Relaxed structures from a DFT study of interstitial F at the Ga core of the Lomer edge dislocation in GaAs (F-43m)

They can include metastable forms and reference structures, such as a clean host or a free molecule. Learned potentials proposed many of the starting structures, and made any amorphous part.

The defect in the dipole's cell (As280FGa280, net moment 0.9 μB), relaxed in r2SCAN:
561
Lattice="19.9079 -20.1493 -2.0116 19.9108 20.1493 1.9971 0 0 16.0337" pbc="T T T"
Ga 19.965 -18.001 -0.008
As 22.067 -16.58 -0.01
As 18.08 -16.514 -0.008
Ga 20.445 -12.254 -0.009
Ga 24.436 -12.298 -0.011
Ga 16.549 -12.141 -0.006
Ga 12.632 -11.976 -0.004
As 26.512 -10.887 -0.011
As 18.536 -10.756 -0.008
As 22.459 -10.818 -0.011
As 10.615 -10.671 -0.002
As 14.639 -10.677 -0.006
Ga 8.628 -6.671 0
Ga 12.602 -6.67 -0.005
Ga 16.501 -6.56 -0.006
Ga 20.369 -6.475 -0.009
Ga 24.377 -6.468 -0.01
Ga 28.467 -6.378 -0.011
Ga 32.582 -6.376 -0.011
As 10.613 -5.362 -0.004
As 6.719 -5.226 -0.003
As 14.505 -5.219 -0.005
As 18.357 -5.033 -0.007
As 22.318 -5.025 -0.008
As 26.355 -4.974 -0.01
As 34.693 -4.972 -0.012
As 30.524 -4.853 -0.011
Ga 9.391 -1.256 -0.019
Ga 11.814 -1.252 -0.023
Ga 5.541 -0.823 -0.007
Ga 15.653 -0.807 -0.005
Ga 1.546 -0.735 0.001
Ga 19.683 -0.738 -0.007
Ga 23.724 -0.696 -0.008
Ga 37.325 -0.695 -0.013
Ga 27.818 -0.62 -0.009
Ga 33.232 -0.619 -0.012
As 19.554 -19.402 1.995
Ga 18.296 -15.097 1.995
Ga 22.269 -15.148 1.987
As 24.363 -13.757 1.987
As 20.335 -13.679 1.993
As 16.478 -13.519 1.997
Ga 18.535 -9.361 1.996
Ga 22.458 -9.371 1.993
Ga 26.5 -9.397 1.991
Ga 10.615 -9.327 2.002
Ga 14.63 -9.33 1.998
As 8.604 -8.014 2.004
As 12.625 -8.014 1.999
As 16.581 -7.931 1.996
As 20.474 -7.9 1.995
As 24.464 -7.929 1.994
As 28.511 -7.875 1.993
Ga 10.616 -4.03 2.002
Ga 6.84 -3.862 2.003
Ga 14.378 -3.849 1.996
Ga 18.153 -3.617 1.996
Ga 22.126 -3.593 1.995
Ga 26.219 -3.518 1.994
Ga 34.83 -3.517 1.992
Ga 30.525 -3.36 1.993
As 8.786 -2.52 1.998
As 12.427 -2.502 2.001
As 5.113 -2.215 2.002
As 16.103 -2.203 1.998
As 20.044 -2.143 1.997
As 24.056 -2.115 1.996
As 36.99 -2.114 1.991
As 28.222 -2.022 1.995
As 32.826 -2.021 1.992
F 10.167 0.41 1.986
Ga 8.67 1.594 1.999
Ga 12.989 1.945 1.998
Ga 4.133 2.131 2.002
Ga 17.17 2.105 1.998
Ga 21.189 2.147 1.997
Ga 25.129 2.206 1.997
Ga 35.928 2.208 1.99
Ga 28.793 2.683 1.995
Ga 32.26 2.683 1.993
As 6.388 3.333 1.998
As 10.706 3.258 2
As 14.987 3.457 2
As 19.097 3.583 1.999
As 23.068 3.637 1.998
As 26.77 3.934 1.996
As 34.284 3.934 1.992
As 30.527 4.28 1.994
Ga 8.605 7.716 2
Ga 12.639 7.733 2
Ga 16.709 7.865 2
Ga 20.699 7.898 1.999
Ga 24.594 8.008 1.998
Ga 28.51 8.173 1.996
As 10.618 9.249 2
As 14.636 9.275 2
As 18.687 9.337 2
As 22.607 9.395 1.998
As 26.502 9.472 1.998
Ga 24.634 13.586 1.998
Ga 16.764 13.685 2
Ga 20.768 13.674 1.999
As 18.821 15.126 1.999
As 22.778 15.112 1.998
Ga 6.407 4.852 3.938
Ga 19.954 -18.003 3.999
As 22.048 -16.569 3.995
As 18.074 -16.512 4
Ga 20.446 -12.254 3.997
Ga 24.439 -12.298 3.989
Ga 16.549 -12.141 4.001
Ga 12.632 -11.976 4.004
As 26.51 -10.883 3.998
As 18.536 -10.756 3.999
As 22.46 -10.82 3.995
As 10.615 -10.671 4.005
As 14.64 -10.677 4.002
Ga 8.627 -6.671 4.009
Ga 12.603 -6.671 4.003
Ga 16.501 -6.56 3.999
Ga 20.369 -6.475 3.998
Ga 24.377 -6.468 3.998
Ga 28.467 -6.378 3.997
Ga 32.582 -6.376 3.998
As 10.614 -5.363 4.006
As 6.719 -5.225 4.008
As 14.505 -5.218 4
As 18.356 -5.033 3.999
As 22.318 -5.025 3.999
As 26.355 -4.974 3.998
As 34.693 -4.972 3.997
As 30.524 -4.853 3.997
Ga 9.386 -1.26 4.025
Ga 11.81 -1.248 4.02
Ga 5.542 -0.822 4.011
Ga 15.65 -0.807 3.999
Ga 1.547 -0.735 4.006
Ga 19.682 -0.738 4.002
Ga 23.724 -0.697 4
Ga 37.325 -0.695 3.995
Ga 27.818 -0.62 3.999
Ga 33.233 -0.619 3.996
As 7.727 0.5 4.03
As 13.449 0.534 3.992
As 3.675 0.702 3.993
As 17.543 0.696 4
As 21.581 0.746 4.001
As 25.621 0.818 4.001
As 35.429 0.82 3.994
As 29.281 1.345 3.999
As 31.769 1.345 3.997
Ga 10.636 4.702 4.024
Ga 14.834 4.907 3.999
Ga 18.883 5.007 4.002
Ga 22.85 5.053 4.002
Ga 26.679 5.307 4
Ga 34.374 5.307 3.996
Ga 30.527 5.58 3.998
As 8.57 6.218 4.006
As 12.674 6.245 4.016
As 16.796 6.412 4.004
As 20.813 6.476 4.003
As 24.665 6.631 4.002
As 28.516 6.839 4
As 32.536 6.839 3.997
Ga 10.618 10.749 4.006
Ga 14.644 10.762 4.005
Ga 18.684 10.782 4.004
Ga 22.606 10.789 4.002
Ga 26.511 10.819 4.002
As 16.679 12.225 4.004
As 24.559 12.217 4.002
As 12.63 12.278 4.005
As 20.667 12.25 4.003
Ga 22.978 16.527 4.002
Ga 19.012 16.559 4.003
As 21.091 18.006 4.001
As 19.554 -19.403 6.004
Ga 18.294 -15.097 6.004
Ga 22.262 -15.147 6
As 20.331 -13.676 6.002
As 24.349 -13.743 6
As 16.477 -13.518 6.006
Ga 18.536 -9.361 6.002
Ga 22.458 -9.372 5.999
Ga 26.499 -9.395 6.001
Ga 30.524 -9.401 6.001
Ga 10.615 -9.329 6.01
Ga 14.632 -9.331 6.006
As 8.604 -8.017 6.011
As 12.626 -8.016 6.006
As 16.582 -7.931 6.003
As 20.475 -7.9 6.002
As 24.464 -7.928 6.002
As 28.51 -7.874 6.002
Ga 10.627 -4.037 6.015
Ga 6.829 -3.877 6.023
Ga 14.398 -3.869 6.014
Ga 18.159 -3.62 6.003
Ga 22.129 -3.593 6.004
Ga 26.22 -3.518 6.002
Ga 34.83 -3.517 6.001
Ga 30.525 -3.36 6.001
As 8.782 -2.549 6.029
As 12.452 -2.524 6.018
As 5.111 -2.22 6.012
As 16.109 -2.207 6.001
As 20.048 -2.144 6.005
As 24.057 -2.115 6.004
As 36.99 -2.114 5.999
As 28.222 -2.022 6.003
As 32.826 -2.021 6
Ga 8.17 1.896 6.008
Ga 13.035 1.911 6
Ga 4.062 2.091 6.004
Ga 17.171 2.099 6.005
Ga 21.188 2.147 6.005
Ga 25.128 2.206 6.005
Ga 35.924 2.207 5.998
Ga 28.792 2.683 6.003
Ga 32.259 2.683 6.001
As 10.613 3.118 5.996
As 6.239 3.467 5.998
As 14.986 3.465 6.007
As 19.094 3.583 6.006
As 23.067 3.637 6.006
As 26.769 3.934 6.004
As 34.282 3.934 6.001
As 30.525 4.28 6.003
Ga 8.596 7.718 6.005
Ga 12.644 7.736 6.017
Ga 16.709 7.865 6.008
Ga 20.699 7.898 6.007
Ga 24.594 8.009 6.006
Ga 28.51 8.173 6.004
As 10.616 9.246 6.01
As 14.637 9.278 6.013
As 18.687 9.336 6.008
As 22.607 9.395 6.006
As 26.502 9.473 6.006
Ga 24.635 13.586 6.006
Ga 16.764 13.685 6.008
Ga 20.768 13.674 6.007
As 18.821 15.126 6.006
As 22.779 15.112 6.005
Ga 19.951 -18.004 8.009
As 22.046 -16.569 8.006
As 18.073 -16.512 8.008
Ga 20.445 -12.254 8.006
Ga 24.435 -12.289 8.005
Ga 16.549 -12.142 8.01
Ga 12.632 -11.977 8.013
As 26.512 -10.885 8.006
As 18.536 -10.756 8.007
As 22.456 -10.815 8.005
As 10.614 -10.672 8.014
As 14.64 -10.678 8.01
Ga 8.628 -6.677 8.018
Ga 12.608 -6.679 8.014
Ga 16.51 -6.568 8.011
Ga 20.372 -6.477 8.007
Ga 24.377 -6.468 8.006
Ga 28.467 -6.377 8.006
Ga 32.581 -6.375 8.005
As 10.618 -5.374 8.016
As 6.714 -5.238 8.023
As 14.514 -5.231 8.015
As 18.36 -5.035 8.007
As 22.319 -5.025 8.008
As 26.356 -4.974 8.006
As 34.692 -4.972 8.005
As 30.524 -4.852 8.006
Ga 9.396 -1.256 8.012
Ga 11.832 -1.248 8.012
Ga 5.55 -0.827 8.015
Ga 15.672 -0.82 8.008
Ga 1.541 -0.742 8.015
Ga 19.688 -0.74 8.01
Ga 23.726 -0.697 8.009
Ga 37.323 -0.696 8.003
Ga 27.818 -0.62 8.007
Ga 33.232 -0.619 8.005
As 7.748 0.516 8.015
As 13.475 0.528 8.008
As 3.675 0.693 8.013
As 17.551 0.696 8.009
As 21.584 0.747 8.009
As 25.622 0.818 8.009
As 35.428 0.82 8.003
As 29.281 1.345 8.007
As 31.769 1.346 8.006
Ga 10.614 4.631 8.008
Ga 6.406 4.901 8.006
Ga 14.825 4.908 8.011
Ga 18.879 5.006 8.01
Ga 22.848 5.053 8.01
Ga 26.678 5.307 8.008
Ga 34.373 5.307 8.005
Ga 30.526 5.579 8.007
As 8.581 6.213 8.011
As 12.65 6.217 8.012
As 16.791 6.41 8.012
As 20.81 6.475 8.011
As 24.663 6.631 8.009
As 28.515 6.838 8.008
As 32.536 6.839 8.005
Ga 14.644 10.763 8.016
Ga 18.684 10.782 8.012
Ga 22.604 10.788 8.01
Ga 26.509 10.818 8.011
As 16.679 12.226 8.014
As 20.666 12.25 8.011
As 24.557 12.215 8.01
As 12.629 12.277 8.014
Ga 22.974 16.523 8.011
Ga 19.012 16.558 8.01
As 21.091 18.005 8.007
As 19.554 -19.403 10.014
Ga 18.294 -15.096 10.013
Ga 22.262 -15.147 10.013
As 20.331 -13.676 10.011
As 24.349 -13.743 10.009
As 16.477 -13.518 10.015
Ga 18.54 -9.366 10.013
Ga 22.459 -9.372 10.012
Ga 26.5 -9.395 10.01
Ga 30.524 -9.401 10.01
Ga 10.615 -9.332 10.02
Ga 14.636 -9.335 10.016
As 8.603 -8.021 10.021
As 12.628 -8.022 10.017
As 16.587 -7.938 10.014
As 20.476 -7.901 10.012
As 24.465 -7.928 10.01
As 28.51 -7.874 10.01
Ga 10.621 -4.038 10.018
Ga 6.838 -3.868 10.021
Ga 14.395 -3.864 10.014
Ga 18.162 -3.623 10.013
Ga 22.13 -3.594 10.012
Ga 26.22 -3.519 10.011
Ga 34.83 -3.517 10.009
Ga 30.525 -3.36 10.01
As 8.791 -2.527 10.014
As 12.443 -2.52 10.015
As 5.114 -2.218 10.019
As 16.113 -2.21 10.014
As 20.049 -2.145 10.014
As 24.058 -2.115 10.013
As 36.99 -2.114 10.008
As 28.223 -2.022 10.011
As 32.826 -2.021 10.009
Ga 8.185 1.899 10.015
Ga 13.042 1.906 10.015
Ga 4.057 2.093 10.019
Ga 17.173 2.098 10.014
Ga 21.188 2.147 10.014
Ga 25.128 2.206 10.014
Ga 35.923 2.208 10.007
Ga 28.792 2.683 10.012
Ga 32.258 2.683 10.01
As 10.615 3.107 10.016
As 6.243 3.461 10.015
As 14.987 3.465 10.016
As 19.094 3.583 10.015
As 23.067 3.637 10.015
As 26.769 3.934 10.013
As 34.281 3.934 10.009
As 30.525 4.28 10.011
Ga 8.6 7.715 10.017
Ga 12.632 7.718 10.017
Ga 16.705 7.864 10.016
Ga 20.696 7.897 10.015
Ga 24.592 8.007 10.014
Ga 28.509 8.172 10.013
As 10.615 9.244 10.017
As 14.629 9.269 10.016
As 18.684 9.335 10.016
As 22.605 9.393 10.013
As 26.501 9.471 10.014
Ga 24.629 13.578 10.019
Ga 16.765 13.687 10.016
Ga 20.766 13.672 10.016
As 18.822 15.127 10.014
As 22.777 15.109 10.015
Ga 19.954 -18.003 12.019
As 22.048 -16.569 12.017
As 18.074 -16.512 12.017
Ga 20.446 -12.255 12.018
Ga 24.439 -12.298 12.022
Ga 16.55 -12.142 12.02
Ga 12.632 -11.977 12.022
As 26.51 -10.883 12.013
As 18.537 -10.757 12.019
As 22.46 -10.819 12.016
As 10.615 -10.673 12.024
As 14.64 -10.678 12.021
Ga 8.628 -6.678 12.026
Ga 12.608 -6.678 12.019
Ga 16.51 -6.567 12.016
Ga 20.372 -6.476 12.016
Ga 24.378 -6.469 12.015
Ga 28.467 -6.378 12.014
Ga 32.582 -6.376 12.013
As 10.617 -5.374 12.018
As 6.715 -5.237 12.018
As 14.514 -5.231 12.014
As 18.36 -5.035 12.018
As 22.32 -5.025 12.017
As 26.356 -4.974 12.015
As 34.692 -4.972 12.013
As 30.524 -4.853 12.014
Ga 9.397 -1.255 12.018
Ga 11.833 -1.248 12.017
Ga 5.55 -0.827 12.023
Ga 15.673 -0.82 12.02
Ga 1.541 -0.742 12.025
Ga 19.688 -0.74 12.018
Ga 23.726 -0.697 12.017
Ga 37.323 -0.696 12.012
Ga 27.818 -0.62 12.016
Ga 33.232 -0.619 12.013
As 7.748 0.517 12.014
As 13.476 0.528 12.023
As 3.675 0.693 12.024
As 17.551 0.696 12.019
As 21.584 0.747 12.018
As 25.622 0.819 12.018
As 35.428 0.82 12.011
As 29.281 1.345 12.016
As 31.769 1.346 12.014
Ga 10.614 4.63 12.026
Ga 6.405 4.901 12.026
Ga 14.824 4.908 12.022
Ga 18.879 5.006 12.02
Ga 22.848 5.053 12.019
Ga 26.678 5.306 12.017
Ga 34.373 5.307 12.013
Ga 30.526 5.58 12.015
As 8.58 6.213 12.023
As 12.65 6.217 12.022
As 16.79 6.41 12.02
As 20.81 6.475 12.02
As 24.663 6.631 12.018
As 28.515 6.838 12.017
As 32.536 6.839 12.014
Ga 14.644 10.763 12.017
Ga 18.682 10.781 12.02
Ga 22.6 10.783 12.02
Ga 26.508 10.814 12.019
As 16.678 12.226 12.019
As 20.664 12.248 12.019
As 24.553 12.207 12.019
As 12.629 12.277 12.02
Ga 22.976 16.522 12.018
Ga 19.011 16.557 12.019
As 21.091 18.003 12.018
As 19.554 -19.402 14.023
Ga 18.296 -15.097 14.022
Ga 22.269 -15.147 14.027
As 24.362 -13.757 14.022
As 20.335 -13.679 14.021
As 16.479 -13.519 14.024
Ga 18.536 -9.361 14.022
Ga 22.458 -9.371 14.019
Ga 26.5 -9.397 14.02
Ga 10.615 -9.329 14.028
Ga 14.632 -9.331 14.024
As 8.603 -8.017 14.031
As 12.625 -8.016 14.026
As 16.582 -7.931 14.024
As 20.474 -7.9 14.021
As 24.464 -7.929 14.019
As 28.511 -7.875 14.018
Ga 10.627 -4.038 14.021
Ga 6.831 -3.874 14.02
Ga 14.4 -3.869 14.015
Ga 18.16 -3.62 14.022
Ga 22.129 -3.594 14.021
Ga 26.22 -3.519 14.02
Ga 34.83 -3.517 14.018
Ga 30.525 -3.36 14.019
As 8.784 -2.545 14
As 12.452 -2.526 14.012
As 5.11 -2.22 14.025
As 16.111 -2.207 14.027
As 20.049 -2.144 14.023
As 24.058 -2.115 14.021
As 36.99 -2.114 14.016
As 28.223 -2.022 14.02
As 32.826 -2.021 14.018
Ga 8.169 1.897 14.024
Ga 13.036 1.909 14.032
Ga 4.061 2.091 14.034
Ga 17.172 2.099 14.024
Ga 21.188 2.147 14.023
Ga 25.128 2.206 14.022
Ga 35.924 2.208 14.016
Ga 28.792 2.683 14.02
Ga 32.259 2.683 14.018
As 10.613 3.118 14.037
As 6.239 3.467 14.033
As 14.986 3.465 14.026
As 19.094 3.583 14.024
As 23.066 3.637 14.023
As 26.769 3.934 14.021
As 34.281 3.934 14.018
As 30.525 4.28 14.02
Ga 8.596 7.718 14.029
Ga 12.643 7.736 14.017
Ga 16.708 7.865 14.024
Ga 20.698 7.897 14.024
Ga 24.593 8.007 14.023
Ga 28.509 8.172 14.022
As 10.616 9.246 14.024
As 14.637 9.278 14.02
As 18.686 9.336 14.024
As 22.605 9.393 14.024
As 26.501 9.47 14.024
Ga 24.629 13.579 14.021
Ga 16.763 13.684 14.024
Ga 20.766 13.672 14.023
As 18.82 15.126 14.023
As 22.777 15.109 14.022
As 7.724 0.499 15.997
As 13.451 0.532 16.04
As 3.673 0.702 16.044
As 17.544 0.697 16.028
As 21.582 0.746 16.027
As 25.621 0.818 16.026
As 35.429 0.82 16.02
As 29.281 1.345 16.024
As 31.769 1.346 16.023
Ga 10.635 4.702 16.009
Ga 14.834 4.907 16.034
Ga 18.882 5.007 16.029
Ga 22.85 5.053 16.028
Ga 26.679 5.306 16.026
Ga 34.374 5.307 16.022
Ga 30.527 5.579 16.024
As 8.57 6.218 16.028
As 12.674 6.245 16.017
As 16.796 6.412 16.029
As 20.812 6.475 16.029
As 24.664 6.631 16.027
As 28.516 6.838 16.026
As 32.536 6.839 16.023
Ga 10.618 10.749 16.028
Ga 14.644 10.762 16.028
Ga 18.684 10.782 16.029
Ga 22.604 10.788 16.028
Ga 26.509 10.817 16.028
As 16.678 12.225 16.029
As 20.666 12.25 16.028
As 24.557 12.215 16.028
As 12.63 12.278 16.029
Ga 22.974 16.522 16.025
Ga 19.011 16.557 16.028
As 21.09 18.005 16.028
Ga 6.405 4.853 16.094
